Calculations on a HfS2-supported HfSSe layer (S-Hf-Se bottom to top) under the AbC AbC → AbC BcA sliding transition (stacking listed bottom to top, anions in uppercase, layers strained to a common in-plane lattice constant) with optB86b-vdW (remark: not checked against measurements) yield a lattice parameter of 3.640 Å, a change in the electrostatic potential offset (upper vacuum plateau minus lower) of -4.5 mV and a 2D ferroelectric polarization (half the magnitude of the out-of-plane dipole change per area on switching) of 0.020 pC/m. Calculations on a bilayer of GaSe-type GaInS2 (S-Ga-In-S from the bottom) sliding from AbbA BccB to AbbA CaaC stacking (site letters run upward through the stack, cations lowercase and anions uppercase) with optB86b-vdW (remark: not checked against measurements) yield a unit-cell parameter frozen at the single-layer value of 3.724 Å, a change in the electrostatic potential offset (upper vacuum plateau minus lower) of 11.1 mV, a 2D ferroelectric polarization (half the magnitude of the out-of-plane dipole change per area on switching) of 0.049 pC/m and a peak interlayer shear stress (out of AbbA BccB stacking) of 342 MPa. With rev-vdW-DF2, we obtain for a bilayer of MoSSe (Se-Mo-S from the bottom) on MoSSe (S-Mo-Se from the bottom) sliding from AbA BcB to AbA CaC stacking (under a vertical pressure of 1 GPa, sites lettered from the bottom, anions in capitals) (remark: not checked against measurements) a unit-cell parameter frozen at the single-layer value of 3.228 Å, a change in the electrostatic potential offset (upper vacuum plateau minus lower) of 103.2 mV, a 2D ferroelectric polarization (half the magnitude of the out-of-plane dipole change per area on switching) of 0.457 pC/m, a C11 component of the monolayer's 2D stiffness tensor of 126.2 N/m and a C12 component of the monolayer's 2D stiffness tensor of 28.2 N/m. Calculations on a 4-layer stack of GaSe in AbbA BaaB AbbA BaaB stacking (sites lettered from the bottom, anions in capitals) with optB86b-vdW (remark: not checked against measurements) yield a unit-cell parameter frozen at the single-layer value of 3.773 Å, an electrostatic potential difference (vacuum above minus vacuum below) of 0.0 mV and an out-of-plane 2D polarisation (positive upwards) of 0.000 pC/m. With r²SCAN+rVV10, we obtain for monolayer CuGaP2Se6 in the CuInP2S6 structure (up-polarized, optimized from a polar initial structure) (remark: another form is lower than the polar one) a lattice parameter of 6.317 Å. Calculations on a parallel bilayer of CdI2-type ZnBr2 on ZrSe2 sliding from AbC AbC to AbC BcA stacking (sites lettered from the bottom, anions in capitals, strained to a common lattice) with optB86b-vdW (remark: not checked against measurements) yield a lattice parameter of 3.751 Å, a change in the electrostatic potential offset (upper vacuum plateau minus lower) of -53.7 mV and a 2D ferroelectric polarization (half the magnitude of the out-of-plane dipole change per area on switching) of 0.238 pC/m. Calculations on Al2SeTe2 quintuple layer of α-In2Se3 type (Te-Al-Te-Al-Se from the top) (relaxed starting from the polar arrangement, bottom metal 4-fold, top metal 6-fold coordinated) with r²SCAN (remark: not checked against measurements; another form is lower than the polar one) yield a lattice parameter of 3.975 Å, a vertical centre-to-centre distance between the highest and lowest atoms of 6.68 Å, a vertical position of the middle anion relative to the mean of the two metal heights (positive up) of 0.408 Å, an out-of-plane 2D polarisation (positive upwards) of -12.28 pC/m and a V(top vacuum) − V(bottom vacuum) of -1.387 V. With r²SCAN+rVV10, we obtain for the AbC AbC → AbC BcA sliding path of parallel bilayer MgI2 (site letters run upward through the stack, cations lowercase and anions uppercase) a unit-cell parameter frozen at the single-layer value of 4.153 Å. With r²SCAN+rVV10, we obtain for In2Te3 bilayer of the α-In2Se3 type, fourfold faces on the outside, going from AbBcA BaCcB to AbBcA CbAaC stacking by sliding (site letters run upward through the stack, cations lowercase and anions uppercase) (remark: not checked against measurements; a layer's own planes slip at some shifts, so it may keep its form only by symmetry) a unit-cell parameter frozen at the single-layer value of 4.324 Å, a change in the electrostatic potential offset (upper vacuum plateau minus lower) of -101.0 mV, a 2D ferroelectric polarization (half the magnitude of the out-of-plane dipole change per area on switching) of 0.447 pC/m, an interlayer binding energy of 16.63 meV/Å^2 and a maximum interlayer shear stress of 343 MPa. With LDA, we obtain for a bilayer of α-In2Se3-type Al2Se3 (fourfold side up) on α-In2Se3-type Al2Se3 (fourfold side down) sliding from AbBcA BaCcB to AbBcA CbAaC stacking (sites lettered from the bottom, anions in capitals) (remark: not checked against measurements) a unit-cell parameter frozen at the single-layer value of 3.711 Å, a change in the electrostatic potential offset (upper vacuum plateau minus lower) of -58.6 mV, a 2D ferroelectric polarization (half the magnitude of the out-of-plane dipole change per area on switching) of 0.259 pC/m, a maximum interlayer shear stress of 278 MPa, a C11 component of the monolayer's 2D stiffness tensor of 102.8 N/m and a C12 component of the monolayer's 2D stiffness tensor of 31.6 N/m. Calculations on an α-In2Se3-type monolayer of AlInSe2Te (Se-Al-Te-In-Se from the bottom) (relaxed from a polar start, fourfold metal below and sixfold above) with r²SCAN (remark: not checked against measurements; another form is lower than the polar one) yield a lattice parameter of 4.009 Å, a vertical centre-to-centre distance between the highest and lowest atoms of 6.79 Å, a vertical position of the middle anion relative to the mean of the two metal heights (positive up) of 0.291 Å, an out-of-plane 2D polarisation (positive upwards) of -12.38 pC/m and a V(top vacuum) − V(bottom vacuum) of -1.398 V. With optB86b-vdW, we obtain for a bilayer of GaSe-type GaInSe2 (Se-In-Ga-Se from the bottom) on SnSe2 sliding from AbC AbbA to AbC BccB stacking (stacking listed bottom to top, anions in uppercase, layers strained to a common in-plane lattice constant) (remark: not checked against measurements) a lattice parameter of 3.862 Å, a change in the electrostatic potential offset (upper vacuum plateau minus lower) of -8.1 mV and a 2D ferroelectric polarization (half the magnitude of the out-of-plane dipole change per area on switching) of 0.036 pC/m.